Ba2Na2O3 (P63/mmc) / r²SCAN+rVV10 / mass per unit volume: 4.91 g/cm³ / cohesion energy: 4.35 eV per atom
K2NiF4-type Ca2SiO4 / r2SCAN meta-GGA / mass per unit volume: 3.86 g/cm³ / decomposition energy (negative if stable): 153 meV/atom / cohesion energy: 6.06 eV per atom; vs experiment: Ca2SiO4 (α'): density = 3.31 g/cm³